Calculated properties

Crystal & System & Method & Remark & Result \\
\hline
Al(acac)I2 adsorbed on Al/Cu-terminated θ-CuAl2(101) & acac: acetylacetonate & optB88-vdW//rev-vdW-DF2 & the same calculation in rev-vdW-DF2 missed its lab check on binding energies; some starts fell apart, so it may be short-lived & harmonic Gibbs free energy of adsorption at 10 Pa and 200 °C 0.26 eV; harmonic Gibbs free energy of adsorption at 10 Pa and 300 °C 0.58 eV; harmonic Gibbs free energy of adsorption at 10 Pa and 400 °C 0.91 eV \\
thermal atomic layer deposition of Pt on Pt(111) from Pt(CH2CHCH2)2 and O2, with Pt(CH2CHCH2)2 dosed first & doses: 10 Pa for 2 s then 100 Pa for 10 s, with 5 s purges & a mean-field microkinetic model on optB88-vdW//rev-vdW-DF2 (worse than guessing on published processes) & this model missed its lab check; the precursor already loosens a ligand as it lands; the model has no sink for the precursor's carbon, so any that stays limits growth; unlimited, CVD-like growth from an endless supply of gas, with solid C favoured & net growth per cycle (GPC) of Pt at 100 °C 64 atoms/nm²; net growth per cycle (GPC) of Pt at 200 °C 13000 atoms/nm²; net growth per cycle (GPC) of Pt at 400 °C 80 atoms/nm² \\
pristine copper (111) substrate & surface Cu atom (bonded to 9 Cu, and to N of the adsorbate; 0.2 Å above the adsorbate-free surface's top heavy atom) beside intact adsorbed As(NMe2)3, coverage 1.14 per nm² & RPBE ΔSCF on r²SCAN+rVV10 geometries & its lab check passed, but had no case like this & Cu 2p3/2 core-level binding energy relative to E_F (calibrated against one experimental peak) 932.50 eV; Cu 2p3/2 relative binding energy (substrate line set to zero) -0.31 eV \\
fluorinated m-HfO2(001) with 7.6 bridging F/nm² & O atom (bonded to C) of intact adsorbed CO2, coverage 0.95 per nm² & r²SCAN ΔSCF on r²SCAN+rVV10 geometries & its lab check passed, but had no case like this; one of several forms of this termination; the surface is metastable, as it has a lower form; less sure, as electrons probably drifted into a level that the hole pulls down & O 1s binding energy (referenced to the vacuum level of the adsorbate-free surface, calibrated to one measured line) 541.04 eV; O 1s relative binding energy (substrate line set to zero) 4.60 eV; relaxation contribution to the O 1s chemical shift with respect to the substrate peak 2.16 eV \\
fluorinated β-phase Ga2O3(010) with 11.6 F per square nanometre & reaction Ga(dmae)3* → Ga vacancy + Ga(dmae)3(g) (dmae = 2-dimethylaminoethoxide) at a top Ga atom (originally bonded to 3 F and 2 O), 1.37 nm² cell & r²SCAN+rVV10 & not checked against measurements; a state may be metastable; crowded by its periodic images; the surface is metastable, as it has a lower form & desorption energy (E_des) of the etch product 6.83 eV \\
Cl/Al(100) at a coverage of 6.3 atoms/nm² & recoil ejection of AlCl from the surface, kick along the outward normal to the group fragment of 1 Al and 1 Cl as a whole with ligands that it shared with its neighbours, which has 7 Al-Al and 1 Cl-Al bonds to the surface and whose Al lies 5.03 Å below the highest atom, 1.27 nm² cell at 0 K, one trajectory after a recoil of 4.885 eV & r²SCAN molecular dynamics & - & force pulling the fragment of 1 Al and 1 Cl back (at 14.59 fs) 1.21 eV/Å; force pulling the fragment of 1 Al and 1 Cl back (at 26.99 fs) 1.72 eV/Å; force pulling the fragment of 1 Al and 1 Cl back (at 43.02 fs) 1.94 eV/Å; force pulling the fragment of 1 Al and 1 Cl back (at 63.32 fs) 1.55 eV/Å; force pulling the fragment of 1 Al and 1 Cl back (at 86.59 fs) 0.78 eV/Å; force pulling the fragment of 1 Al and 1 Cl back (at 109.96 fs) 0.64 eV/Å \\
gaseous MgCpPh & name: (cyclopentadienyl)(phenyl)magnesium & ωB97M-V without VV10//ωB97X-D3(BJ) & not checked against measurements & mean static electronic polarizability volume α′ 21.6 Å3 \\
borophosphosilicate glass (Si28B6P4O75, B:P:Si = 3:2:14) & reaction P-O + HBr → P-Br + H-O of one molecule with one P-O bond, at one 1.58 Å bond picked as typical, with the attacked P bonded to 4 O, and the leaving O to 1 B and 1 P at an angle of 140° to the bond, in the product & r²SCAN+rVV10 & the glass is a bond-switching model; other bonds change too & d(P–O) between the attacked and leaving atoms 5.13 Å; distance between the attacked P and the Br of the molecule 2.13 Å; distance between the attacking molecule's bromine and the transferring hydrogen 3.09 Å; O···H distance (leaving atom to transferred atom) 0.97 Å \\